Calculated properties

Task: estimate the r2SCAN meta-GGA result for TlAu(IO3)4 (space group C2).
Answer: energy above the convex hull 0.0 meV per atom, cohesive energy (E_coh) 2.81 eV per atom, crystal density 6.10 g/cm3 and ΔE_f with SOC -0.310 eV per atom

Task: estimate the r2SCAN meta-GGA result for Nb2FeSi3 (space group P6_3/mmc).
Answer: volume per atom 13.1 Å3/atom